Computed values

Formula, Space group, Theory, Remark, Result
Sr4GaSn3, Pmm2, r²SCAN, "metallic, and in good metals electrons carry most of the heat", B/G ratio 1.41; longitudinal sound velocity 3.84 km/s; v_t 2.32 km/s; mean sound velocity v_m 2.56 km/s; characteristic Debye temperature Θ 236 K; minimal lattice thermal conductivity (k_min) 0.45 W/m·K
AlGa2Ta, I4/mmm, r²SCAN, -, worst-axis resistivity scaling figure of merit ρ_0 × λ 73.1 ×10⁻¹⁶ Ω m²
PrSeF, P4/nmm, r²SCAN, -, E_form -3.2 eV atom⁻¹
Sn4PtPd3Sr2, P-4m2, r²SCAN, -, Sr 4d PDOS at E_F (states/eV/Sr atom) 0.41; Pd 4d PDOS at E_F (states/eV/Pd atom) 0.24; Pt 5d PDOS at E_F (states/eV/Pt atom) 0.34; Sn 5s PDOS at E_F (states/eV/Sn atom) 0.054; Sn 5p PDOS at E_F (states/eV/Sn atom) 0.50
V4MoRh5, P4/mmm, r²SCAN, -, shortest V–Rh distance 2.64 angstrom; closest Mo–Mo contact distance 2.73 angstrom
Ba2US6, P42/nmc, r2SCAN+rVV10, -, local magnetic moment on U 1.87 μB
GaAuMg4, P4/mmm, r²SCAN, -, volume per atom 22 Å3/atom
CuPd5Te8, F-43m, r2SCAN+rVV10, -, Fermi-level density of states 0.60 per eV per atom